{"formula": "Ba12GaSi3S20", "sg": "Pm", "xc": "r2SCAN+rVV10", "Ba 5p orbital occupancy per atom": 6.0, "barycentre of the filled part of the Ba 5p band referenced to the valence band edge E_v [eV]": -12.11, "Ga 4s orbital occupancy per atom": 0.9, "barycentre of the filled part of the Ga 4s band referenced to the valence band edge E_v [eV]": -8.07, "Ga 4p orbital occupancy per atom": 1.9, "Si 3p orbital occupancy per atom": 2.3}
{"formula": "C4H8CuO6", "sg": "P-1", "xc": "r2SCAN+rVV10", "O 2p orbital occupancy per atom": 4.8, "barycentre of the filled part of the O 2p band referenced to the valence band edge E_v [eV]": -4.20}
{"formula": "SnH3F9", "sg": "Cc", "xc": "r2SCAN+rVV10", "Sn 5s orbital occupancy per atom": 0.6, "barycentre of the filled part of the Sn 5s band referenced to the valence band edge E_v [eV]": -6.17, "Sn 5p orbital occupancy per atom": 0.7, "barycentre of the filled part of the Sn 5p band referenced to the valence band edge E_v [eV]": -3.91, "H 1s orbital occupancy per atom": 0.3, "barycentre of the filled part of the H 1s band referenced to the valence band edge E_v [eV]": -6.36}
{"formula": "Sc4Ni2RhAu", "sg": "R-3m", "xc": "r2SCAN meta-GGA", "Au 5d orbital occupancy per atom": 9.5, "occupied Au 5d band center relative to the Fermi level [eV]": -5.57}
{"formula": "V2MnIr2CuGa2", "sg": "P-4m2", "xc": "r2SCAN meta-GGA", "V 3d orbital occupancy per atom": 3.9, "occupied V 3d band center relative to the Fermi level [eV]": -2.42, "Mn 3d orbital occupancy per atom": 5.7, "occupied Mn 3d band center relative to the Fermi level [eV]": -2.62, "Ir 5d orbital occupancy per atom": 8.0, "occupied Ir 5d band center relative to the Fermi level [eV]": -3.82}
{"formula": "NbMn4Pt15", "sg": "P4/mmm", "xc": "r2SCAN meta-GGA", "Nb 4d orbital occupancy per atom": 4.1, "occupied Nb 4d band center relative to the Fermi level [eV]": -3.93, "Mn 3d orbital occupancy per atom": 5.5, "occupied Mn 3d band center relative to the Fermi level [eV]": -2.88, "Pt 5d orbital occupancy per atom": 9.0, "occupied Pt 5d band center relative to the Fermi level [eV]": -3.55}
{"formula": "Ba2Pd3Ga4Sn", "sg": "P-4m2", "xc": "r2SCAN meta-GGA", "Ba 5p orbital occupancy per atom": 5.9, "occupied Ba 5p band center relative to the Fermi level [eV]": -13.43, "Pd 4d orbital occupancy per atom": 9.4, "occupied Pd 4d band center relative to the Fermi level [eV]": -3.09, "Ga 4s orbital occupancy per atom": 1.4, "occupied Ga 4s band center relative to the Fermi level [eV]": -6.11}
{"formula": "C26H22Bi2Br6S4", "sg": "P-1", "xc": "r2SCAN+rVV10", "C 2p orbital occupancy per atom": 3.1, "Bi 6s orbital occupancy per atom": 2.0, "barycentre of the filled part of the Bi 6s band referenced to the valence band edge E_v [eV]": -10.29, "Bi 6p orbital occupancy per atom": 2.0, "H 1s orbital occupancy per atom": 0.7, "barycentre of the filled part of the H 1s band referenced to the valence band edge E_v [eV]": -6.10}
{"formula": "PtInF6", "sg": "P-1", "xc": "r2SCAN meta-GGA", "Pt 5d orbital occupancy per atom": 7.8, "barycentre of the filled part of the Pt 5d band referenced to the valence band edge E_v [eV]": -2.71, "In 5s orbital occupancy per atom": 0.4, "barycentre of the filled part of the In 5s band referenced to the valence band edge E_v [eV]": -6.85, "In 5p orbital occupancy per atom": 0.5, "barycentre of the filled part of the In 5p band referenced to the valence band edge E_v [eV]": -5.37}
{"formula": "wurtzite GaAs", "sg": "P63mc", "xc": "r2SCAN meta-GGA", "Ga 4s orbital occupancy per atom": 1.1, "barycentre of the filled part of the Ga 4s band referenced to the valence band edge E_v [eV]": -7.09, "Ga 4p orbital occupancy per atom": 1.8, "As 4s orbital occupancy per atom": 1.4, "barycentre of the filled part of the As 4s band referenced to the valence band edge E_v [eV]": -11.12, "As 4p orbital occupancy per atom": 3.6}
{"formula": "Ti6Pb2O", "sg": "P-3m1", "xc": "r2SCAN meta-GGA", "Ti 3d orbital occupancy per atom": 2.9, "occupied Ti 3d band center relative to the Fermi level [eV]": -1.35, "Pb 6s orbital occupancy per atom": 1.5, "occupied Pb 6s band center relative to the Fermi level [eV]": -9.77, "Pb 6p orbital occupancy per atom": 3.3, "occupied Pb 6p band center relative to the Fermi level [eV]": -3.14}
{"formula": "Zr3Rh2AuAl3", "sg": "P-62m", "xc": "r2SCAN meta-GGA", "Al 3p orbital occupancy per atom": 2.4, "occupied Al 3p band center relative to the Fermi level [eV]": -3.07}
{"formula": "Sc5MgAg3", "sg": "P63/mcm", "xc": "r2SCAN meta-GGA", "Sc 3d orbital occupancy per atom": 1.9, "occupied Sc 3d band center relative to the Fermi level [eV]": -1.23, "Ag 4d orbital occupancy per atom": 9.7, "occupied Ag 4d band center relative to the Fermi level [eV]": -5.25}
{"formula": "TaIr5Al4", "sg": "P4/mmm", "xc": "r2SCAN meta-GGA", "Ta 5d orbital occupancy per atom": 3.9, "occupied Ta 5d band center relative to the Fermi level [eV]": -2.93, "Ir 5d orbital occupancy per atom": 8.1, "occupied Ir 5d band center relative to the Fermi level [eV]": -3.77, "Al 3p orbital occupancy per atom": 2.2, "occupied Al 3p band center relative to the Fermi level [eV]": -5.34}
{"formula": "La2Pd3PtIn2", "sg": "P3m1", "xc": "r2SCAN meta-GGA", "Pt 5d orbital occupancy per atom": 9.0, "occupied Pt 5d band center relative to the Fermi level [eV]": -3.26, "In 5s orbital occupancy per atom": 1.2, "occupied In 5s band center relative to the Fermi level [eV]": -6.02, "In 5p orbital occupancy per atom": 2.0, "occupied In 5p band center relative to the Fermi level [eV]": -2.76}
{"formula": "NaY2TaO6", "sg": "R3", "xc": "r2SCAN meta-GGA", "Y 4d orbital occupancy per atom": 1.2, "barycentre of the filled part of the Y 4d band referenced to the valence band edge E_v [eV]": -2.27, "Ta 5d orbital occupancy per atom": 2.3, "barycentre of the filled part of the Ta 5d band referenced to the valence band edge E_v [eV]": -3.18, "O 2p orbital occupancy per atom": 5.0, "barycentre of the filled part of the O 2p band referenced to the valence band edge E_v [eV]": -1.64}
{"formula": "WTeSe3I", "sg": "P-1", "xc": "r2SCAN+rVV10", "W 5d orbital occupancy per atom": 5.0, "Te 5s orbital occupancy per atom": 1.9, "barycentre of the filled part of the Te 5s band referenced to the valence band edge E_v [eV]": -11.02, "Te 5p orbital occupancy per atom": 3.8, "barycentre of the filled part of the Te 5p band referenced to the valence band edge E_v [eV]": -3.12, "Se 4p orbital occupancy per atom": 4.1}
{"formula": "Ti4CuAlC2", "sg": "P-6m2", "xc": "r2SCAN meta-GGA", "C 2p orbital occupancy per atom": 3.4, "occupied C 2p band center relative to the Fermi level [eV]": -3.46}
{"formula": "LaCoNi2Ga4", "sg": "R-3m", "xc": "r2SCAN meta-GGA", "Ni 3d orbital occupancy per atom": 8.9, "occupied Ni 3d band center relative to the Fermi level [eV]": -2.02, "Ga 4s orbital occupancy per atom": 1.1, "occupied Ga 4s band center relative to the Fermi level [eV]": -6.93, "Ga 4p orbital occupancy per atom": 2.3, "occupied Ga 4p band center relative to the Fermi level [eV]": -3.64}
{"formula": "Sb2(HPO3)3", "sg": "P-1", "xc": "r2SCAN meta-GGA", "Sb 5s orbital occupancy per atom": 1.6, "barycentre of the filled part of the Sb 5s band referenced to the valence band edge E_v [eV]": -5.84, "Sb 5p orbital occupancy per atom": 1.4, "barycentre of the filled part of the Sb 5p band referenced to the valence band edge E_v [eV]": -4.38, "H 1s orbital occupancy per atom": 1.0, "barycentre of the filled part of the H 1s band referenced to the valence band edge E_v [eV]": -4.52}
{"formula": "(NH4)2Fe3(P2O7)2·2H2O", "sg": "P21/c", "xc": "r2SCAN+U+rVV10", "N 2p orbital occupancy per atom": 4.2, "barycentre of the filled part of the N 2p band referenced to the valence band edge E_v [eV]": -8.94, "H 1s orbital occupancy per atom": 0.4, "barycentre of the filled part of the H 1s band referenced to the valence band edge E_v [eV]": -9.17, "Fe 3d orbital occupancy per atom": 6.2, "barycentre of the filled part of the Fe 3d band referenced to the valence band edge E_v [eV]": -3.36}
{"formula": "Sc2CoCuSn2", "sg": "P3m1", "xc": "r2SCAN meta-GGA", "Sc 3d orbital occupancy per atom": 1.9, "occupied Sc 3d band center relative to the Fermi level [eV]": -1.83, "Co 3d orbital occupancy per atom": 7.8, "occupied Co 3d band center relative to the Fermi level [eV]": -2.01, "Cu 3d orbital occupancy per atom": 9.7, "occupied Cu 3d band center relative to the Fermi level [eV]": -3.29}
{"formula": "Tm5Mg24", "sg": "I-43m", "xc": "r2SCAN meta-GGA", "Tm 5d orbital occupancy per atom": 2.7, "occupied Tm 5d band center relative to the Fermi level [eV]": -1.29}
{"formula": "KCe2S6", "sg": "Immm", "xc": "r2SCAN+rVV10", "K 3p orbital occupancy per atom": 6.0, "occupied K 3p band center relative to the Fermi level [eV]": -14.16, "Ce 5d orbital occupancy per atom": 2.0, "Ce 4f orbital occupancy per atom": 1.1, "occupied Ce 4f band center relative to the Fermi level [eV]": -1.02, "S 3p orbital occupancy per atom": 4.4}